Simulation summary

| Crystal | Space group | Case | Functional | Density of states within about 0.4 eV of the Fermi level [states/eV per atom] |
|---|---|---|---|---|
| Ti5ZrC6 | P4/mmm | - | MGGAC | 0.127 |
| AlZn3Ag3 | P6_3/m | neutral aluminum on the zinc site (Al_{Zn}), 28-atom host supercell | LDA | 0.244 |
| Al5Cu3Ag2 | Cm | - | r2SCAN | 0.216 |
| Al3NiPtRh | P4mm | cadmium incorporated on the aluminum sublattice (Cd_{Al}) (next to 6 Al, 4 Pt and 4 Rh), substitution level 1/12 | LDA | 0.378 |
| AlPd5Y | P4/mmm | silver incorporated on the palladium sublattice (Ag_{Pd}) (12-fold site), substitution level 1/20 | HSE12s | 0.212 |
| CaSc2Zn9 | C2/m | - | HSE06 | 0.419 |
| Ni2LiSi | Fm-3m | antimony incorporated on the silicon sublattice (Sb_{Si}), substitution level 1/8 | r2SCAN | 0.539 |
| SnZn2Pt9 | P4/mmm | - | r²SCAN+SOC | 0.677 |